Sr2Ca3Bi2O2 (P-4m2) was studied in DFT (LDA) (remark: doubtful: it includes the strain energy of another functional's geometry), where its ΔE_mix vs. P4/mmm Sr5Bi2O2 and P4/mmm Ca5Bi2O2 equals 12.75 meV/atom.